First-principles data

DFT (LDA) gives KTiPI [R3m] (remark: doubtful: it includes the strain energy of another functional's geometry) a formation energy per atom of -0.89 eV/atom. SCAN gives GaP [P4/mmm] a formation energy per atom of 0.45 eV/atom. Experiment gives GaP (zincblende, F-43m) a formation enthalpy of -100.2 kJ/mol (298 K). DFT-PBE predicts that Ge2Sb2Se2Te3 [Cm] (remark: doubtful: it includes the strain energy of another functional's geometry) has a formation energy per atom of -0.10 eV/atom. DFT (LDA) predicts that Hf2ZrTiN4 [Cmmm] (remark: doubtful: it includes the strain energy of another functional's geometry) has a formation energy per atom of -2.42 eV/atom. DFT-PBEsol gives PdNi6AgIn4 [Pmm2] (remark: doubtful: it includes the strain energy of another functional's geometry) a formation energy per atom of -0.01 eV/atom. DFT-PBE predicts that HfZrPt4 [F-43m] (remark: doubtful: it includes the strain energy of another functional's geometry) has a formation energy per atom of -0.82 eV/atom. DFT (LDA) predicts that MgO [Fm-3m] has a formation energy per atom of -3.06 eV/atom. As measured, it has a formation enthalpy of -3.118 eV/atom (298 K, microcrystal). r2SCAN+D3(BJ) predicts that TeSe [P1] (ordered, space group P1, 33% unlike pairs) (remark: doubtful: it includes the strain energy of another functional's geometry) has a formation energy per atom of 0.03 eV/atom. PET-OMat-S (machine-learned potential) gives cubic BAs [F-43m] a formation energy per atom of -0.01 eV/atom. LAK predicts that TiPtS4 [P2/m] (remark: doubtful: it includes the strain energy of another functional's geometry) has a formation energy per atom of -0.91 eV/atom. PET-MAD-S 1.6 (machine-learned potential) gives NbWTe4 [P-6m2] (remark: doubtful: it includes the strain energy of another functional's geometry) a formation energy per atom of -0.30 eV/atom. DFT-PBEsol gives Pb3Ti2SnO9 [Pm] a formation energy per atom of -2.10 eV/atom. DFT (LDA) predicts that CuGaF4 [Cmmm] (remark: doubtful: it includes the strain energy of another functional's geometry) has a formation energy per atom of -2.12 eV/atom. DFT-PBE gives MoNb2N3 [P-3m1] (remark: doubtful: it includes the strain energy of another functional's geometry) a formation energy per atom of -0.71 eV/atom. DFT-r2SCAN predicts that CoNiP2 [P4/mmm] (remark: doubtful: it includes the strain energy of another functional's geometry) has a formation energy per atom of 0.10 eV/atom. PET-MAD-S 1.6 (machine-learned potential) gives MgSiAs2 [R-3m] a formation energy per atom of -0.16 eV/atom. vdW-DF-C09 gives Na2H6SeSO10 [P1] (remark: doubtful: it includes the strain energy of another functional's geometry) a formation energy per atom of -1.23 eV/atom. PET-OMat-S (machine-learned potential) predicts that TaMoN2 [P-6] has a formation energy per atom of -0.81 eV/atom. DFT (LDA) gives SrPbTi2S6 [P4/mmm] (remark: doubtful: it includes the strain energy of another functional's geometry) a formation energy per atom of -1.30 eV/atom. PBE+D3(BJ) predicts that WSeTe [R3m] has a formation energy per atom of -0.30 eV/atom. PET-MAD-S 1.6 (machine-learned potential) predicts that Na2YAuBr6 [Fm-3m] has a formation energy per atom of -1.45 eV/atom. SevenNet-l3i5 (machine-learned potential) predicts that Hf5TiN6 [P-3m1] has a formation energy per atom of -1.78 eV/atom. MACE-MPA-0 (machine-learned potential) predicts that V3Co [Pm-3n] has a formation energy per atom of -0.18 eV/atom. DFT-PBE predicts that Na2NiF6 [Fm-3m] has a formation energy per atom of -2.10 eV/atom.